At the DFT (r2SCAN) level, Ba3TaHf2O9 (P4/mmm) shows a density of states within about 0.4 eV of the Fermi energy of 0.147 states/eV per atom. According to DFT (r2SCAN), Al2NP (P3m1) (remark: doubtful: it includes the strain energy of another functional's geometry) has an enthalpy of formation of -0.86 eV/atom. At the mBJ level, zinc-blende AlSb shows a theoretical smallest direct gap of 1.959 eV. As measured, it has a smallest direct gap of 2.22 eV (single crystal, 300 K, p-type, electroreflectance). According to PET-MAD-S 1.6 (machine-learned potential), PbCdSSe (Pmm2) has a lowest zone-center optical phonon frequency (negative if imaginary) of 29.30 cm^-1. At the rev-vdW-DF2 level, PtGeO2 (P4mm) shows a length of lattice vector a of 3.925 Å, a c of 3.622 Å, a density ρ of 8.919 g/cm^3 and an average nearest-neighbor distance ⟨dNN⟩ of 2.076 Å. At the optB88-vdW level, Sn2Ge2SSe3 (Pm) (at 2 GPa) shows a theoretical electronic band gap of 0.55 eV. According to PBE+D3(BJ), hexagonal Sb2Te (biaxially strained by -1% in the (0001) plane) has an ε⊥ (normal to the (0001) plane) of 1.132 %. At the RPBE level, Mg2Co3Ni3C2 (P-4m2) shows an enthalpy of formation of -0.11 eV/atom. According to AM05, cubic NaAsF6 (at the lattice parameters of NaPF6) (remark: doubtful) has a hole effective mass (harmonic mean over directions) of 4.410 m_0. At the PBE0 level, SrMg2N2 (P-3m1) (-3.6% equibiaxial strain in (0001), other strain components zero) shows a theoretical electronic band gap of 3.77 eV. According to r2SCAN+D4+SOC, K2AuF5 (Cmcm) (remark: doubtful) has a me* of 7.24 m_0. According to DFT-PBE, PbHgTe2 (R-3m) has a volume of 32.0 Å3/atom.